{"formula": "Sc-Mg-Zr-Ru compound ScMgZrRu", "sg": "P4mm", "xc": "DFT-r2SCAN", "mean Bader charge (Sc) [e]": 1.35, "mean Bader charge (Mg) [e]": 0.83, "mean Bader charge (Zr) [e]": 0.15, "mean Bader charge (Ru) [e]": -2.33}
{"formula": "Ba-Mg-In compound Ba3Mg2In", "sg": "Cmmm", "xc": "DFT-r2SCAN", "mean Bader charge (Ba) [e]": 0.98, "mean Bader charge (Mg) [e]": -0.76, "mean Bader charge (In) [e]": -1.42}
{"formula": "strontium calcium tin nitride Sr2Ca5Sn3N2", "sg": "Cmmm", "xc": "DFT-r2SCAN", "mean Bader charge (Sr) [e]": 1.30, "mean Bader charge (Ca) [e]": 1.36, "mean Bader charge (Sn) [e]": -1.76, "mean Bader charge (N) [e]": -2.07}
{"formula": "G-phase Ta6Co16Ge7", "xc": "DFT-r2SCAN", "mean Bader charge (Ta) [e]": 1.17, "mean Bader charge (Co) [e]": -0.34, "mean Bader charge (Ge) [e]": -0.22}
{"formula": "thallium yttrium indium iodide Tl2YInI6", "sg": "R3", "xc": "r2SCAN+rVV10", "mean Bader charge (Tl) [e]": 0.63, "mean Bader charge (Y) [e]": 1.97, "mean Bader charge (In) [e]": 0.66, "mean Bader charge (I) [e]": -0.65}
{"formula": "Hf-Co-Pt compound Hf2CoPt9", "sg": "P4/mmm", "xc": "DFT-r2SCAN", "mean Bader charge (Hf) [e]": 2.00, "mean Bader charge (Co) [e]": 0.78, "mean Bader charge (Pt) [e]": -0.53}
{"formula": "V-Pd-Hg compound VPd6Hg", "sg": "P4/mmm", "xc": "DFT-r2SCAN", "mean Bader charge (V) [e]": 1.33, "mean Bader charge (Pd) [e]": -0.24, "mean Bader charge (Hg) [e]": 0.10}
{"formula": "Sr-Mg-Pt compound SrMg4Pt2", "sg": "P42/mnm", "xc": "DFT-r2SCAN", "mean Bader charge (Sr) [e]": 1.38, "mean Bader charge (Mg) [e]": 1.40, "mean Bader charge (Pt) [e]": -3.50}